DFT results

With r2SCAN+rVV10, we obtain for the reaction Ga-N-H* + AlCl3 → Ga-N-AlCl2* + HCl (next cycle's ligand exchange; following N-H* + GaMe3 → N-GaMe2* + CH4 and then N-GaMe2* + NH3 → N-GaMe(NH2)* + CH4 and then N-GaMe(NH2)* + NH3 → N-Ga(NH2)2* + CH4; the grafted Ga is bonded to one N and one NH2 of the surface) on β-phase Si₃N₄(0001) at coverages of 6.0 NH₂ nm⁻² and 6.0 NH nm⁻² (1.50 nm² cell) (remark: other bonds change too) an ε_HOMO of the product slab relative to the vacuum level after removal of any volatile product of -4.87 eV, a vacuum-referenced LUMO level of the slab after the step and desorption of any gaseous product of -1.39 eV and a μ_after − μ_before for the surface in this step (per cell, outward component, without any gaseous product) of -0.42 e Å.
With r2SCAN+rVV10, we obtain for the etch step (*O)2SiF2 + HF(g) + NH3(g) → (*O)SiF3 + *OH + NH3(g) (HF breaking the Si-O back bond, with NH3 as the proton's relay; once the site has reacted with 1 HF) on non-crystalline SiO₂ with free OH at an areal density of 1.4 nm⁻² (at the Si that starts bonded to F at 1.58, F at 1.58, O at 1.59 and O at 1.61 Å, whose 1.59 Å bond breaks, 1.45 nm² cell) (remark: one patch of a glass that a learned potential made; one site of one small amorphous model; the surface is metastable, as it has a lower form) a highest occupied level of the slab relative to the vacuum level before reaction of -8.19 eV and a vacuum-aligned LUMO level of the starting slab of -2.19 eV.
With r2SCAN+rVV10, we obtain for the etch step (*Ge)GeBr3 + HCl(g) → *GeH + GeBr3Cl(g) (HCl breaking the last Ge-Ge back bond; once the site has reacted with 2 Br2) on Ge(100)-(2×1):Br with one Br per dimer atom (1.28 nm² cell) (remark: includes the strain of a crowded layer; its k-points omit Γ, so the gap may be too wide) a highest occupied level of the slab relative to the vacuum level before reaction of -6.27 eV and a vacuum-aligned LUMO level of the starting slab of -5.18 eV.
With r2SCAN+rVV10, we obtain for the etch step (*Si)(*SiH)2Si• + SF6(g) → (*Si)(*SiH)2SiF + SF5(g) (the dangling bond taking F from SF6) on Si(110) surface with each topmost Si atom bonded to one H atom (1.25 nm² cell) (remark: its k-points omit Γ, so the gap may be too wide) a highest occupied level of the slab relative to the vacuum level before reaction of -5.07 eV, a vacuum-aligned LUMO level of the starting slab of -3.87 eV and a position of the slab's highest occupied electronic level after the step and loss of any gaseous product (vacuum level set to zero) of -5.45 eV.
Calculations on the etch step (*Si)SiCl3 + *Ge-Cl → *Si-*Ge + SiCl4(g), where the two that stay were already bonded before the step (SiCl4 leaving, with a neighbour's Cl; once the site has reacted with 2 HCl) on chlorine-passivated Si₀.₅Ge₀.₅(100)-2×1 surface with a single Cl bonded to every dimer atom (at the Si that starts bonded to Cl at 2.04, Cl at 2.04, Cl at 2.04 and Si at 2.38 Å, whose 2.38 Å bond breaks, 1.22 nm² cell) with r2SCAN+rVV10 (remark: includes the strain of a crowded layer; its k-points omit Γ, so the gap may be too wide; may include the relief of strain in an etched pit; one random arrangement of the alloy) yield a position of the slab's highest occupied electronic level after the step and loss of any gaseous product (vacuum level set to zero) of -6.23 eV and an E_LUMO − E_vac of the slab (after the step, any gaseous product desorbed) of -5.11 eV.